Calculated properties

Compound; Space group; System; Functional; Remark; Result
beta-Si3N4; P63/m; P on Si's site, charge +1, no free-carrier scattering, 1e20 defects/cm³, averaged over directions; PBEsol (partly with r2SCAN force constants) + T-matrix and Boltzmann transport; "the same calculation in r2SCAN missed its lab check on dopants that give free carriers; the defect's scattering is probably a little low; this method makes the pure crystal's conductivity far too high"; lattice thermal conductivity at 300 K (with only the defect's force-constant change) 149 W/(m K)
beta-gallium oxide; No. 12; V_O, defect of charge +2 on the 3-coordinated O site shared by two Ga octahedra, phonon scattering by electrons and holes omitted, orientational average; r2SCAN + T-matrix and Boltzmann transport; "this method missed its lab check on dopants that give free carriers; the defect's scattering is probably a little low; a lower structure may have been missed; this charge state may not be the stable one"; "lattice thermal conductivity at 300 K (1e17 defects/cm³) 18.7 W/(m K); lattice thermal conductivity at 300 K (1e18 defects/cm³) 18.6 W/(m K); lattice thermal conductivity at 300 K (1e19 defects/cm³) 17.6 W/(m K); lattice thermal conductivity at 300 K (1e20 defects/cm³) 12.8 W/(m K); lattice thermal conductivity at 300 K (1e21 defects/cm³) 5.94 W/(m K)"
4H-silicon carbide; No. 186; hafnium at the carbon position, 4H crystal, +2 charged defects at 1E20 cm^-3, Hf relaxes away from the C h-site, interstitial-like with an adjacent vacancy, no scattering by free electrons or holes; PBEsol (partly with r2SCAN force constants) + T-matrix and Boltzmann transport; "the same calculation in r2SCAN missed its lab check on dopants that give free carriers; the defect's scattering is probably a little low; from a small supercell, whose images affect the defect strongly"; "lattice thermal conductivity at 300 K (perpendicular to c) 89.6 W/(m K); lattice thermal conductivity at 300 K (along c) 85.2 W/(m K)"
zinc-blende aluminum arsenide; -; antimony at the arsenic position, electrically neutral; HSE06 (partly with r2SCAN force constants) + T-matrix and Boltzmann transport; the same calculation in r2SCAN missed its lab check; "lattice thermal conductivity at 300 K (1e17 defects/cm³) 99.9 W/(m K); lattice thermal conductivity at 300 K (1e18 defects/cm³) 98.5 W/(m K); lattice thermal conductivity at 300 K (1e19 defects/cm³) 87.5 W/(m K); lattice thermal conductivity at 300 K (1e20 defects/cm³) 51.9 W/(m K); lattice thermal conductivity at 300 K (1e21 defects/cm³) 21.2 W/(m K)"
indium gallium zinc oxide; No. 160; germanium at the gallium position, ordered approximant, net defect charge +1 e, 1×10²⁶ defects/m³, e-ph scattering omitted; HSE06 (partly with r2SCAN force constants) + T-matrix and Boltzmann transport; "the same calculation in r2SCAN missed its lab check on dopants that give free carriers; the defect's scattering is probably a little low; the real, disordered material conducts heat much less well"; "lattice thermal conductivity at 300 K (perpendicular to c) 27.7 W/(m K); lattice thermal conductivity at 300 K (along c) 19.3 W/(m K)"
boron nitride; No. 216; hydrogen interstitial, uncharged, spin moment 1 μB per defect, 1e20 defects per cm³; HSE06 (partly with r2SCAN force constants) + T-matrix and Boltzmann transport; "the same calculation in r2SCAN missed its lab check; leaves out scattering by the defect's spin or reorientation; from a small supercell, whose images affect the defect strongly"; lattice thermal conductivity at 300 K (with only the defect's force-constant change, as if it had no mass) 582 W/(m K)
alpha-alumina; No. 167; vanadium at the aluminum position, q = -1, S = 3/2, n_def = 1×10²⁰ cm⁻³, without phonon–carrier scattering, orientational average; r2SCAN + T-matrix and Boltzmann transport; "this method missed its lab check on dopants that give free carriers; leaves out scattering by the defect's spin or reorientation"; lattice thermal conductivity at 300 K (with only the defect's mass change) 37.2 W/(m K)
wurtzite beryllium oxide; No. 186; orientationally averaged; PBEsol (partly with r2SCAN force constants) + Boltzmann transport (3- and 4-phonon and isotope scattering); not checked against measurements; "lattice thermal conductivity at 300 K (free paths limited by boundaries to 20 nm) 55.8 W/(m K); lattice thermal conductivity at 300 K (free paths limited by boundaries to 100 nm) 158 W/(m K); lattice thermal conductivity at 300 K (free paths limited by boundaries to 1000 nm) 302 W/(m K)"
diamond-cubic germanium; No. 227; substitutional nitrogen, [defect] = 1×10²⁰ cm⁻³, q = -1, ignoring scattering from mobile carriers; PBEsol (partly with r2SCAN force constants) + T-matrix and Boltzmann transport; "the same calculation in r2SCAN missed its lab check on dopants that give free carriers; from a small supercell, whose images affect the defect strongly; the host's gap nearly or wholly closes in this functional; the force constants are rough"; "lattice thermal conductivity at 300 K (free paths limited by boundaries to 20 nm) 6.20 W/(m K); lattice thermal conductivity at 300 K (free paths limited by boundaries to 100 nm) 12.2 W/(m K); lattice thermal conductivity at 300 K (free paths limited by boundaries to 1000 nm) 21.5 W/(m K)"
cubic diamond (carbon); -; aluminum interstitial, charge state -1, free-carrier scattering neglected; PBEsol (partly with r2SCAN force constants) + T-matrix and Boltzmann transport; "the same calculation in r2SCAN missed its lab check on dopants that give free carriers; rough, as it's largely extrapolated to long waves; from a small supercell, whose images affect the defect strongly"; lattice thermal conductivity at 300 K (1e21 defects/cm³) 180 W/(m K)
monoclinic HfO2; P21/c; interstitial Ni, charge +2, no free-carrier scattering, averaged over directions; HSE06 (partly with r2SCAN force constants) + T-matrix and Boltzmann transport; "the same calculation in r2SCAN missed its lab check on dopants that give free carriers; the defect's scattering is probably a little low; the host's anharmonic force constants fit less well than usual"; "lattice thermal conductivity at 300 K (1e17 defects/cm³) 13.1 W/(m K); lattice thermal conductivity at 300 K (1e18 defects/cm³) 13.0 W/(m K); lattice thermal conductivity at 300 K (1e19 defects/cm³) 12.8 W/(m K); lattice thermal conductivity at 300 K (1e20 defects/cm³) 11.3 W/(m K); lattice thermal conductivity at 300 K (1e21 defects/cm³) 6.66 W/(m K)"
zincite (zinc oxide); -; titanium at the zinc position, charge state +2, free-carrier scattering neglected, defect concentration 1 × 10²⁰ cm⁻³, directionally averaged; HSE06 (partly with r2SCAN force constants) + T-matrix and Boltzmann transport; "the same calculation in r2SCAN missed its lab check on dopants that give free carriers; the defect's scattering is probably a little low"; lattice thermal conductivity at 300 K (with only the defect's force-constant change) 41.4 W/(m K)
zinc-blende InAs; F-43m; S on As's site, charge +1, no free-carrier scattering, 1e20 defects/cm³; HSE06 (partly with r2SCAN force constants) + T-matrix and Boltzmann transport; "the same calculation in r2SCAN missed its lab check on dopants that give free carriers; the defect's scattering is probably a little low"; lattice thermal conductivity at 300 K (with only the defect's force-constant change) 23.9 W/(m K)
wurtzite GaN; P63mc; In on Ga's site, neutral, 1e20 defects/cm³, averaged over directions; r2SCAN + T-matrix and Boltzmann transport; this method missed its lab check; "lattice thermal conductivity at 300 K (with only the defect's mass change) 172 W/(m K); lattice thermal conductivity at 300 K (with only the defect's force-constant change) 199 W/(m K)"
cubic aluminum antimonide; -; tellurium at the antimony position, [defect] = 1×10²⁰ cm⁻³, q = +1, ignoring scattering from mobile carriers; r2SCAN + T-matrix and Boltzmann transport; this method missed its lab check on dopants that give free carriers; lattice thermal conductivity at 300 K (with only the defect's mass change) 62.2 W/(m K)
zinc-blende gallium phosphide; -; arsenic at the gallium position, electrically neutral; r2SCAN + T-matrix and Boltzmann transport; this method missed its lab check; "lattice thermal conductivity at 300 K (1e17 defects/cm³) 101 W/(m K); lattice thermal conductivity at 300 K (1e18 defects/cm³) 84.7 W/(m K); lattice thermal conductivity at 300 K (1e19 defects/cm³) 54.3 W/(m K); lattice thermal conductivity at 300 K (1e20 defects/cm³) 27.4 W/(m K); lattice thermal conductivity at 300 K (1e21 defects/cm³) 9.87 W/(m K)"